First-principles data

formula  space group  method  remark  highest zone-center phonon [cm⁻¹]
Sr2CN2BrI  Cm, No. 8  r²SCAN  without LO-TO splitting  2027